crystal & space group & system & functional & result & measured \\
\hline
rhombohedral Rh$_{3}$Te$_{8}$ (rhodium telluride) & R$\bar{3}$ & - & DFT-r2SCAN & bulk modulus 66 GPa & - \\
cubic Nb$_{4}$Ge$_{2}$C & Fd$\bar{3}$m & - & DFT-r2SCAN & bulk modulus 211 GPa & - \\
tetragonal intermetallic Sc$_{5}$Co$_{2}$Ir & I4/mcm & - & DFT-r2SCAN & ρ$_{calc}$ 6.03 g cm⁻³; ΔE vs. competing phases 66 meV per atom; cohesive energy 5.02 eV/atom; electronic DOS g(E$_{F}$) 0.64 per eV per atom & - \\
monoclinic Ba(IO$_{3}$)$_{2}$·H$_{2}$O & C2/c & (20$\bar{1}$) face & band alignment in G0W0 (on r²SCAN's bands) & IP (G0W0, most stable surface) 8.64 eV; E$_{vac}$ − E$_{CBM}$ (G0W0, most stable face) 2.36 eV & - \\
orthorhombic Pd$_{2}$Te (palladium telluride) & Pnma & (100) face, slab: large & BEEF-vdW, on RPBE's structures & energy of adsorption E$_{ad}$ of oxygen at the BEEF-vdW level 1.731 eV & - \\
orthorhombic SrSnS$_{3}$ (strontium tin sulfide) & Pnma & - & DFT-r2SCAN & energy separation to the next conduction band at the CBM 0.25 eV; closest approach in energy of the top valence band to the next lower band around the VBM 0.00 eV; effective hole mass m$_{h}$* along the direction of smallest mass 0.68 m_e; highest hole effective mass in any crystal direction 33.9 m_e; magnitude of the exchange splitting of the valence band edge 0.00 eV; energy separation between the highest and second-highest valence bands at the VBM k-point 0.03 eV & - \\
cubic intermetallic VMnCoGa & F$\bar{4}$3m & NSP calculation & DFT-r2SCAN & calculated minimum direct band gap 0.28 eV & - \\
orthorhombic Sr$_{5}$Nb$_{5}$O$_{17}$ (strontium niobium oxide) & Pnnm & - & DFT-r2SCAN & degree of elongation of the equilibrium particle shape 1.18; equilibrium morphology flatness 2.06; relative area of the most exposed facet family in the Wulff construction 55 %; weighted surface energy of the Wulff shape 0.80 J m-2; energy of formation for a particle 5 nanometres in size -3.081 eV/atom & - \\
rhombohedral Hg$_{5}$Te$_{4}$Se & R3m & - & DFT-r2SCAN & magnetization M 0.00 Bohr magnetons per atom & - \\
orthorhombic NiCr$_{2}$O$_{4}$ (nickel chromium oxide) & Imma & - & r²SCAN+U & ρ$_{calc}$ 5.21 g cm⁻³; ΔE vs. competing phases 22 meV per atom & NiCr2O4 (spinel, Fd-3m): density = 5.27 g/cm³ \\
hexagonal intermetallic CaAl$_{5}$ & P6/mmm & (30$\bar{3}$1) face & r²SCAN+rVV10 & surface energy γ 1.03 J m-2 & - \\
Sn3GeO8 & Immm & interstitial Se & the study of a defect (r²SCAN, against HSE06's band edges) & E$_{form}$ (mid-gap Fermi level, growth conditions favoring the defect) 3.25 eV; midgap interstitial formation energy E$_{form}$ relative to the elemental phase 3.25 eV & - \\
CdTi2O5 & Cmcm & (023) surface & DFT-r2SCAN & surface energy γ 0.77 J m-2 & - \\
hexagonal CdZr$_{2}$Ti$_{2}$N$_{3}$ (cadmium zirconium titanium nitride) & P6$_{3}$/mmc & NSP calculation & DFT-r2SCAN & formation energy from the elements -1.50 eV/atom & - \\
tetragonal Pd$_{4}$S (palladium sulfide) & P$\bar{4}$2$_{1}$c & - & r²SCAN+rVV10 & ρ$_{calc}$ 10.35 g cm⁻³; ΔE vs. competing phases -11 meV per atom; cohesive energy 4.40 eV/atom; electronic DOS g(E$_{F}$) 0.48 per eV per atom & density = 10.27 g/cm³ (single crystal, 298 K) \\
hexagonal intermetallic MoSn$_{2}$ & P6$_{2}$22 & - & DFT-r2SCAN & formation energy from the elements 0.06 eV/atom & - \\